YNiSn (P-62m), (10-10) surface, 6.2 Å film by HSE06 -> E_vac − EF 3.3 eV
Pt4Sn (I4/m, no. 87) by MS0 -> density of states N(E) averaged over approximately EF ± 0.2 eV 0.825 states/eV per atom
IrPt4Pd3 (C2/m, no. 12), neutral Pd on the Ir site (PdIr), 32 atoms per supercell, pure elements as reference by r2SCAN+D3(BJ)+SOC (remark: doubtful: it includes the strain energy of another functional's geometry) -> E_f -0.4 eV
ZnSiO3 (Pnc2, no. 30) by r2SCAN -> me* 0.33 m0
Y2Al (Pnma, no. 62) by mBEEF -> density of states N(E) averaged over approximately EF ± 0.4 eV 0.810 states/eV per atom
TaWMo3S10 (Cm) by HSE06+D3(BJ) -> density of states N(E) averaged over approximately EF ± 0.4 eV 0.167 states/eV per atom
Mg3Zr4 (P63/m, no. 176) by r2SCAN -> density of states N(E) averaged over approximately EF ± 0.4 eV 0.820 states/eV per atom
(10-10) Ag3Cu surface (R-3m, no. 166), 8.1 Å thin film by PBEsol (remark: doubtful) -> E_vac − EF 4.5 eV
(110) Sc2Zr2Ag surface (I4/mmm, no. 139), 9.0 Å thin film by r2SCAN+D3(BJ) -> density of states N(E) averaged over approximately EF ± 0.2 eV 1.347 states/eV per atom
6R-TaS2, Cd dopant on a Ta site (CdTa) (site 2 of 2), sublattice concentration 1/8 by optB88-vdW -> substitutional energy 4.3 eV
Ti2MoCu (P4/mmm, no. 123) by PBEsol -> theoretical band gap 0.0 eV
BaV2P2 (I4/mmm, no. 139), As dopant on a P site (As_P), sublattice concentration 1/10 by MVS -> density of states N(E) averaged over approximately EF ± 0.4 eV 0.656 states/eV per atom